- monoclinic Rb2W(O2)4 (space group No. 14): r2SCAN+rVV10 crystal density 4.71 g/cm³, signed distance to the hull of all other phases (positive above) 259 meV/atom, crystal binding energy relative to isolated atoms 4.27 eV atom⁻¹